Computed values

Ag5 Sn1 (R32), ε_biax = +1.2% in the (10-10) plane
functional: r2SCAN+D3(BJ)-ATM
D(E) averaged from about 0.2 eV below to about 0.2 eV above E_F: 0.263 states/eV per atom
ΔE vs. the undeformed cell: 1.989 meV per atom
mean biaxial stress (tension positive): 1.533 GPa

ZrTi2RuN4 (R3m)
functional: GGA-PBEsol
formation energy per atom: -1.3 eV atom⁻¹

Au1 Ti3 (I4/mmm)
functional: HISS
D(E) averaged from about 0.2 eV below to about 0.2 eV above E_F: 0.903 states/eV per atom

Hf2 Nb1 Rh6 Zn3 (Immm)
functional: HSE
calculated band gap: 0.0 eV